Li₂MgHfS₄ (I4̄m2) | HSE06 hybrid DFT | calculated minimum direct band gap: 1.74 eV
RbGeB₃O₇ (Pna2₁) | HSE06 hybrid DFT | calculated minimum direct band gap: 6.70 eV | calculated band gap with SOC: 6.70 eV
Ba₂CdAsP (Cmc2₁) | HSEsol | calculated minimum direct band gap: 1.10 eV | calculated band gap with SOC: 1.07 eV | D_calc: 5.35 g/cc | energy above the convex hull of competing phases: -4 meV per atom
K2PdO2 (Immm) | HSE06 hybrid DFT | calculated minimum direct band gap: 3.52 eV